Simulation summary

Formula, Space group, Case, Functional, Remark, Result
HfZrO4, Pc, "C on O's site next to N on O's site, polar orthorhombic phase, Hf and Zr in alternate (001) planes, charge +1, on the O site with 2 Hf at 2.12 to 2.24 Å and 2 Zr at 2.15 to 2.26 Å and the O site with 2 Hf at 2.13 to 2.25 Å and 2 Zr at 2.13 to 2.26 Å", DFT (r2SCAN), such values missed their lab check, "oxygen 1s initial-state chemical shift in binding energy, referenced to the perfect lattice, for the atom with the 2nd highest value among 3 distinct kinds lying 3.1 Å from the centre of the defect 0.12 eV; oxygen 1s initial-state core-level shift (CLS) in binding energy with respect to the pristine crystal, for the one atom with the highest value among 3 inequivalent types 3.1 Å from the center of the defect 0.24 eV; initial-state O 1s BE shift vs. pristine bulk (one atom, 3.5 Å from defect center) 0.29 eV; initial-state O 1s BE shift vs. pristine bulk (one atom, 3.7 Å from defect center) 0.31 eV; initial-state O 1s BE shift vs. pristine bulk (one atom, 4.5 Å from defect center) 0.34 eV; initial-state O 1s BE shift vs. pristine bulk (one atom, 5.1 Å from defect center) 0.32 eV"
the reaction CH3Br* → CH3* + Br* on Mo(321), -, -, harmonic transition-state theory on r2SCAN+rVV10//rev-vdW-DF2, the same calculation in rev-vdW-DF2 missed its lab check on barriers, "decadic logarithm of the forward rate coefficient in s⁻¹ at 200 °C 11.6; decadic logarithm of the forward rate coefficient in s⁻¹ at 300 °C 11.8; decadic logarithm of the forward rate coefficient in s⁻¹ at 400 °C 11.9; log₁₀(k_−1/s⁻¹), reverse step, per site with θ = 1 for each reacting adsorbate, T = 300 °C -13.7; log10 of the fraction of gas-phase collisions with the surface that lead to reaction at 300 °C 0.0"
interstitial carbon close to the interface of SiO₂ with the (11-20) face of 4H-SiC, -, "0.9 Å into the 4H-SiC from interface 1, bonded to 1 C + 2 Si at charge +2, bonded to 1 C + 3 Si at charge -2", TASK, one site in one model; shallow levels aren't counted; a lower state of another sort isn't counted; the defect moves or rebonds away from this site, equilibrium charge state for EF = E_VBM of 4H-SiC 1 e; most stable charge state when EF lies at the CBM of 4H-SiC 0.00 e
Si–O bond cleavage in SiF₃-OSiH₃ (a cluster model of SiO₂) by OH⁻ in aqueous solution, -, "3 additional explicit water molecules, 1 M etchant, associative mechanism", LC-ωPBE-D3(BJ)/SMD//B3LYP-D4, this method missed its lab check; the change with temperature is unreliable, log10(k_Eyring/s⁻¹) per bond at 80 °C with 1 mol/L etchant 3.2
gas-phase reaction Hf(NMe2)3 → Hf(NMe2)2 + NMe2, -, -, a collision-limit estimate on CCSD(T)//PBE0-D3(BJ), not checked against measurements, "maximum possible log10 k∞ at 200 °C, k∞ in s⁻¹ -19.8; maximum possible log10 k∞ at 300 °C, k∞ in s⁻¹ -13.1; maximum possible log10 k∞ at 400 °C, k∞ in s⁻¹ -8.3"
Mo ad-cluster of 3 atoms on Al(111), -, "putative global minimum, unreacted with the surface", DFT (PBEsol), the same calculation in r2SCAN+rVV10 missed its lab check; rests on an intact structure that is metastable against reacting with the surface, "energy gain per atom on clustering of isolated adatoms (positive if clustering is favourable) 1.40 eV; single-atom removal energy, referenced to an isolated adatom on the surface 2.13 eV; energy per atom relative to the bulk metal 2.07 eV; E_bind per atom, free-atom reference (positive = stable) 5.05 eV"
decomposition of surface-bound Al(CH₃)₃Cl to surface-bound Al(CH₃)₃ and chlorine adatom on W(110), -, -, optB88-vdW//rev-vdW-DF2, this method puts whole depositions too far uphill; a bond is so stretched that an adsorbate may be little more than its pieces, ΔrE for separately adsorbed species 0.07 eV
alpha-quartz SiO₂, #154, "substitutional Re on the Si site, total magnetization (μB): 4 for q = -1, 3 for q = -2, metastable minimum for q = -1", DFT (r2SCAN), a lower electronic state was found; such energies were too low in their lab check, "vertical optical transition energy for electron ionization at q = -2 4.19 eV; vertical optical emission energy, defect to valence band, charge -2 before capture 2.41 eV"
NH on the bare p(2×2)-reconstructed Ge(100) surface with buckled dimers, -, "molecular adsorbate, areal density 0.78 nm⁻²", RPBE-D3//r2SCAN+rVV10, "the same calculation in r2SCAN+rVV10 missed its lab check; at best metastable, as a reacted form is lower in r2SCAN+rVV10", adsorption energy (negative if bound) -3.40 eV
one C dopant at a first-layer Ru lattice site of the Ru(10-11) slab, -, C displaced from the lattice site after relaxation, RPBE on rescaled rev-vdW-DF2 geometries, the same calculation in rev-vdW-DF2 missed its lab check on pure metals, "energy cost of replacing one ruthenium atom by carbon, relative to gaseous CH₄ less 2 H₂ and to solid ruthenium 2.19 eV; segregation energy relative to the equivalent site 4.4 Å below the surface (negative if this site is favored) -2.46 eV"
"acetone adsorbed on hydroxylated anatase TiO2(001), with 4.7 terminal OH per nm²", -, "coverage 0.78 per nm², intact", HSE06-D3//r2SCAN+rVV10, "not checked against measurements; the real surface's reconstruction is left out; at best metastable, as a reacted form is lower in r2SCAN+rVV10", adsorption energy (negative if bound) -0.76 eV
"shorted FeCAP made of (001)-oriented Pca21 Hf₀.₅Zr₀.₅O₂ and (111)-oriented, titanium-terminated TiN electrodes", -, "8 cation planes thick, ordered alloy, rock-salt TiN strained to fit the film, abrupt single-domain model, polarization counted from cubic fluorite, with 1/2 N added for each outermost cation at its top interface, polarized toward the top interface, at the interface that the polarization points away from", r2SCAN+rVV10, not checked against measurements, density of atomic contacts across the interface between film-side O and electrode-side Ti 22.7 per nm²; shortest O(film)–Ti(electrode) distance 2.07 angstrom; average O(film)–Ti(electrode) contact distance 2.16 angstrom; density of atomic contacts across the interface between film-side Zr and electrode-side Ti 13.9 per nm²; shortest Zr(film)–Ti(electrode) distance 2.89 angstrom; average Zr(film)–Ti(electrode) contact distance 3.46 angstrom
Pca21-phase HfO₂ doped with 12.5% La and 6.25% Ge (cation-site basis) and containing 3.12% compensating O vacancies (O-site basis), -, "stress-free, Hf₂₆La₄Ge₂O₆₂ SQS supercell, one configuration", r2SCAN+rVV10, the polar phase is strongly distorted, average volume per cation 34.60 Å³; mean polar shift of the anions from ideal fluorite positions 0.164 angstrom
decomposition of adsorbed CCHCHCO to adsorbed CHCHC and adsorbed CO on the Rh(211) surface, -, -, optB88-vdW//rev-vdW-DF2, not checked against measurements, ΔrE for separately adsorbed species -1.05 eV
gaseous GaMe(NHMe), -, name: methyl(methylamido)gallium, CCSD(T)//ωB97X-D3(BJ), not checked against measurements, vertical ionization potential 7.34 eV; adiabatic ionization energy (AIE) 6.20 eV; VEA 0.79 eV; electron affinity (adiabatic) 1.25 eV; vertical photodetachment energy of the anion 1.57 eV
"bare WC(0001), ending in W", -, -, RPBE on r2SCAN+rVV10 geometries, -, E_vac − EF 4.81 eV
W substitutional at the Se site of freestanding single-layer 2H-WSe₂, -, -, hybrid DFT (HSE06), such values missed their lab check, double donor level (+/2+) above Ev -0.46 eV; double donor level (+/2+) below Ec 2.54 eV; CTL (+2/+1) w.r.t. vacuum -5.94 eV; donor level (0/+) above Ev 0.67 eV; donor level (0/+) below Ec 1.41 eV; CTL (+1/0) w.r.t. vacuum -4.81 eV
gaseous Mo(vinyl)F5, -, name: pentafluoro(vinyl)molybdenum, B2GP-PLYP-D3(BJ)//ωB97X-D3(BJ), not checked against measurements, vertical ionization potential 11.17 eV; adiabatic IE with rearrangement upon ionization 8.42 eV; VEA 2.97 eV; electron affinity (adiabatic) 3.61 eV; vertical photodetachment energy of the anion 3.87 eV
TiI₄ on the bare p(2×2)-reconstructed Si(100) surface with buckled dimers, -, "molecular adsorbate, areal density 0.85 nm⁻²", HSE06-D3//r2SCAN+rVV10, "the same calculation in r2SCAN+rVV10 missed its lab check; at best metastable, as a reacted form is lower in r2SCAN+rVV10", adsorption energy (negative if bound) -3.67 eV
amorphous In-Ga-Zn-O (In:Ga:Zn = 2:1:1), -, "36 In atoms, pristine, quenched model 7", DFT (r2SCAN), not checked against measurements; a learned potential made the glass, standard deviation of the initial-state In 1s core-level shift across atoms 0.28 eV; minimum minus mean In 1s binding energy in the initial-state approximation -0.48 eV; highest initial-state In 1s core-level shift (CLS) with respect to the atoms' mean binding energy 0.50 eV
Al2Y, Fd-3m, "antisite disorder, long-range order parameter 0.01, where 1 is ordered and 0 random, atoms at rest, averaged over directions", PBEsol + Kubo-Greenwood, "not checked against measurements; the lattice partly rebuilt itself on relaxing; a cell changed shape, which a film might not allow", electrical resistivity in the T → 0 limit 151 micro-ohm cm
sinoite (Si₂N₂O), -, "silicon–oxygen divacancy, charge -3, spin 1/2, about C1 symmetry, nucleus: O with 2 Si at 1.63 Å, 4.28 Å from the atom with the most spin", r2SCAN on HSE06 geometries, -, nuclear quadrupole coupling constant of ¹⁷O -5.26 MHz; local spin population from Voronoi analysis 0.005 electrons
monoclinic InGaZnO₄, #10, "substitutional Ag on the Ga site, Ga and Zn ordered in rows, charge +1, spin 1/2, about Cs symmetry, nucleus: In with 6 O at 2.13 to 2.23 Å, 4.86 Å from the atom with the most spin, mean of 2 alike", PBEsol on HSE06 geometries, "the sign means little, as η is near 1", ¹¹⁵In nuclear quadrupole coupling constant 151 MHz
reactant complex of the gas-phase ligand exchange Mo(CH2CHCH2)Cp(CO)2 + Zn(C2H5)2 → Mo(C2H5)Cp(CO)2 + Zn(CH2CHCH2)(C2H5), -, spin singlet, ωB97M-V//ωB97X-D3(BJ), not checked against measurements, "H(298 K) − ΣH(free reactants, 298 K) 21.8 kJ mol⁻¹"